Calculated properties

## Br6FeTh in C2/c
r2SCAN+U results
energy of formation: -1.53 eV/atom

## HfLi2O4Ta in I-4m2
DFT-r2SCAN results
density: 9.46 g/cm³
energy above competing phases: 300 meV/atom
cohesive energy: 6.15 eV/atom
states at Fermi level: 0.18 per eV per atom